| formula | system | theory | remark | integrated IR absorption intensity per cell, polarised along the surface normal [km/mol] |
|---|---|---|---|---|
| amorphous SiO₂ slab bearing 4.1 OH per square nanometer of surface | band of the Si-O stretch of OH bonded to Si (mixed with the motion of the slab's own bonds; the lower in wavenumber of 2 such; one mode per cell) at the reacting site after the step O-H* + O-HfI3* → (O)2HfI2* + HI (earlier: HfI4 binds at O-H and loses I as HI), cell area 1.5 nm² | r2SCAN+rVV10 | not checked against measurements; one small patch, and a learned potential made the glass; the product may have lower forms | 0.9 |